[r²SCAN] monoclinic sodium aluminum hexahydride (Na3AlH6) (No. 14): average longitudinal optical (LO) phonon energy = 93 meV